Calculated properties

gaseous BF3, name: boron trifluoride
functional: binary-encounter-Bethe (BEB) theory on G0W0 levels//ωB97X-D3(BJ)
remark: this method missed its lab check
peak value of the total electron ionisation cross-section Q_ion: 4.78 Å²

gaseous SiI, name: iodosilylidyne radical
functional: binary-encounter-Bethe (BEB) theory on G0W0 levels//ωB97X-D3(BJ)
remark: this method missed its lab check
peak value of the total electron ionisation cross-section Q_ion: 10.0 Å²